Calculated properties

1. YAuSi (P63/mmc), (10-12)-oriented surface, terminated by AuSi over 2 Y: r2SCAN meta-GGA change in distance of the outermost Au atoms from the slab midplane on relaxation -0.23 Å, change in distance of the outermost Si atoms from the slab midplane on relaxation -0.15 Å
2. CoNbO4 (C2/m), (100)-oriented surface, terminated by O over Nb: r2SCAN+U change in distance of the outermost O atoms from the slab midplane on relaxation -0.20 Å
3. BaNbF7 (P21/m), (10-1)-oriented surface, terminated by F over 2 F: r2SCAN meta-GGA change in distance of the outermost F atoms from the slab midplane on relaxation -0.12 Å
4. LuCo3B2 (P6/mmm), (11-20)-oriented surface, terminated by half a layer of Co over LuCoB2: r2SCAN meta-GGA change in distance of the outermost Co atoms from the slab midplane on relaxation -0.10 Å
5. Ca2SiF8 (C2/m), (010)-oriented surface, terminated by 2 F over Ca2SiF4: r2SCAN meta-GGA change in distance of the outermost F atoms from the slab midplane on relaxation -0.10 Å
6. Sr2PtGe (P21/m), (001) surface, ending in Sr over Pt: r2SCAN meta-GGA change in distance of the outermost Sr atoms from the slab midplane on relaxation -0.14 Å
7. Fe3AlGe (R-3m), (01-12)-oriented surface, terminated by FeAl over 2 Fe: r2SCAN meta-GGA change in distance of the outermost Fe atoms from the slab midplane on relaxation 0.06 Å, change in distance of the outermost Al atoms from the slab midplane on relaxation 0.22 Å
8. Sr3Pd2Sn4 (C2/m), (001) surface, ending in Sr over Sn: r2SCAN meta-GGA change in distance of the outermost Sr atoms from the slab midplane on relaxation 0.14 Å
9. Mg3In (P63/mmc), (0001) surface, ending in Mg3In over Mg3In: r2SCAN meta-GGA change in distance of the outermost Mg atoms from the slab midplane on relaxation -0.03 Å, change in distance of the outermost In atoms from the slab midplane on relaxation -0.08 Å
10. CrRu6Al5 (Cmmm), (010)-oriented surface, terminated by Ru2Al2 over CrRu2Al: r2SCAN meta-GGA change in distance of the outermost Ru atoms from the slab midplane on relaxation -0.05 Å, change in distance of the outermost Al atoms from the slab midplane on relaxation -0.02 Å
11. CaSi3 (I4/mmm), (101)-oriented surface, terminated by half a layer of Si over Ca: r2SCAN meta-GGA change in distance of the outermost Si atoms from the slab midplane on relaxation -0.08 Å
12. Ba7Ge6 (Pnma), (121) surface, ending in Ba (out of BaGe) over Ba, half a plane of Ba4Ge4, Ba3Ge, Ge, Ge (out of BaGe) and Ba: r2SCAN meta-GGA change in distance of the outermost Ba atoms from the slab midplane on relaxation -0.11 Å
13. delta-NiIn (Pm-3m), (100)-oriented surface, terminated by half a layer of Ni over In: r2SCAN meta-GGA change in distance of the outermost Ni atoms from the slab midplane on relaxation -0.42 Å
14. Mg6MnS8 (Fm-3m), (110)-oriented surface, terminated by half a layer of S over half a layer of Mg, half a layer of S and Mg2MnS4: r2SCAN meta-GGA change in distance of the outermost S atoms from the slab midplane on relaxation 0.08 Å
15. η-Mn3N2 (I4/mmm), (110) surface, ending in Mn3N2 over Mn3N2: r2SCAN meta-GGA change in distance of the outermost Mn atoms from the slab midplane on relaxation 0.01 Å, change in distance of the outermost N atoms from the slab midplane on relaxation -0.03 Å
16. La3InTe6 (Cmc21), (010)-oriented surface, terminated by 2 Te over Te: r2SCAN+rVV10 change in distance of the outermost Te atoms from the slab midplane on relaxation -0.07 Å
17. BiMnS2Cl (Pnma), (001) surface, ending in Mn over S: r2SCAN meta-GGA change in distance of the outermost Mn atoms from the slab midplane on relaxation -1.68 Å
18. TiGeSi (Fdd2), (010)-oriented surface, terminated by TiGeSi over TiGeSi: r2SCAN meta-GGA change in distance of the outermost Ti atoms from the slab midplane on relaxation -0.05 Å, change in distance of the outermost Ge atoms from the slab midplane on relaxation 0.10 Å, change in distance of the outermost Si atoms from the slab midplane on relaxation -0.03 Å
19. marcasite-type copper diselenide, (010)-oriented surface, terminated by Se over Cu: r2SCAN meta-GGA change in distance of the outermost Se atoms from the slab midplane on relaxation 0.05 Å
20. V2S3 (P-1), (010) surface, ending in half a plane of VS2 over half a plane of VS2 and V2S2: r2SCAN meta-GGA change in distance of the outermost V atoms from the slab midplane on relaxation -0.52 Å
21. YNiAl3 (Pnma), (100)-oriented surface, terminated by Al over NiAl: r2SCAN meta-GGA change in distance of the outermost Al atoms from the slab midplane on relaxation -0.07 Å
22. Al2S3 (I41/amd), (001) surface, ending in 2 S over 2 Al: r2SCAN meta-GGA change in distance of the outermost S atoms from the slab midplane on relaxation 0.10 Å
23. YZn5 (P6/mmm), (10-11)-oriented surface, terminated by half a layer of Zn over Zn and YZn2: r2SCAN meta-GGA change in distance of the outermost Zn atoms from the slab midplane on relaxation -0.14 Å
24. LiPrGe2 (Pnma), (102)-oriented surface, terminated by Pr over Pr and Li: r2SCAN meta-GGA change in distance of the outermost Pr atoms from the slab midplane on relaxation -0.28 Å
25. Tl4Ta2S11 (P-1), (001) surface, ending in Tl over S: r2SCAN+rVV10 change in distance of the outermost Tl atoms from the slab midplane on relaxation -0.18 Å
26. SrYScTe4 (P2/m), (111)-oriented surface, terminated by Te over SrYScTe2: r2SCAN+rVV10 change in distance of the outermost Te atoms from the slab midplane on relaxation -0.01 Å
27. Cu2HgSiTeS3 (Cm), (010)-oriented surface, terminated by CuS over HgSiTeS: r2SCAN meta-GGA change in distance of the outermost S atoms from the slab midplane on relaxation 0.11 Å, change in distance of the outermost Cu atoms from the slab midplane on relaxation -0.72 Å
28. Ba2InIrO6 (Fm-3m), (110)-oriented surface, terminated by 2 O over Ba2InIrO2: r2SCAN meta-GGA change in distance of the outermost O atoms from the slab midplane on relaxation -0.16 Å
29. YNi2B2 (C2/c), (11-1)-oriented surface, terminated by Y over Ni: r2SCAN meta-GGA change in distance of the outermost Y atoms from the slab midplane on relaxation -0.12 Å
30. Dion–Jacobson layered perovskite CsBiNb2O7, (210)-oriented surface, terminated by half a layer of O over NbO2: r2SCAN meta-GGA change in distance of the outermost O atoms from the slab midplane on relaxation 0.03 Å
31. C6H8CdI2N4 (C2/c), (100)-oriented surface, terminated by H over C: r2SCAN+rVV10 change in distance of the outermost H atoms from the slab midplane on relaxation -0.01 Å
32. RbY(SeO3)Cl2 (P-1), (001) surface, ending in Rb over Cl, Cl, Se, O and O: r2SCAN meta-GGA change in distance of the outermost Rb atoms from the slab midplane on relaxation -0.25 Å